Simulation summary

Task: estimate the r²SCAN-L result for Mg2NiCd (Fm-3m).
Answer: DOS within ~0.2 eV of EF 0.400 states/eV per atom and ⟨vF⟩ 8.389 10⁵ m/s